Computed values

Within PET-OMAD-S (machine-learned potential), HfNb3O8 in R-3m (+1% biaxial strain in the (0001) plane) is found to have an average volume per atom of 10 Å³ per atom. Within PBEsol, Sc2Bi2BaSe7 in No. 155 is found to have a harmonic average of the effective mass of holes over crystal directions of 2.682 m_e. AlMo2Nb3 in No. 123 was studied in rSCAN (remark: doubtful: it includes the strain energy of another functional's geometry), where its ΔEf equals -0.2 eV atom⁻¹. Within PBEsol, chalcopyrite BeCN2 is found to have a stiffness matrix element C33 of 575.3 GPa, a stiffness matrix element C44 of 386.6 GPa, an isotropic Poisson ratio (VRH) of 0.155, a vL (polycrystal) of 14.70 km s⁻¹, a polycrystalline transverse sound velocity of 9.393 km s⁻¹ and a Debye temperature from elastic constants of 1683 K. WLi3O3H3 in No. 146 was studied in TASK (remark: doubtful), where its harmonic average of the effective mass of holes over crystal directions equals 3.603 m_e. Within PBEsol, LaAgIn4Ga2 in P4/mmm is found to have a ΔEf of -0.3 eV atom⁻¹. Cu2Rh5 in No. 71 (+2.4% strain along [001], no Poisson relaxation) was studied in HSE12s, where its N(E) within ~0.2 eV of EF equals 0.722 states/eV per atom, its E(ε) − E(0) equals 7.837 meV per atom and its stress along the uniaxial loading direction (positive for tension) equals 7.672 GPa. Zn3PbSSe3 in No. 25 (+1.5% strain along [010], no Poisson relaxation) was studied in PBEsol (remark: doubtful), where its harmonic average of the effective mass of holes over crystal directions equals 0.704 m_e. Within HSE06, Zn2PbMg2Te5 in No. 119 (at the lattice parameters of Mg2CdZn2Te5) is found to have a calculated VBM–CBM gap of 1.7 eV. C18H10Cl2 in No. 2 (under 6 GPa) was studied in TASK (remark: doubtful), where its electron band mass equals 4.22 m_e. Within mBEEF, MoTiHfS6 in No. 146 (remark: doubtful: it includes the strain energy of another functional's geometry) is found to have a ΔEf of -1.2 eV atom⁻¹. calcium squarate in No. 141 was studied in PBEsol, where its electron band mass equals 2.16 m_e.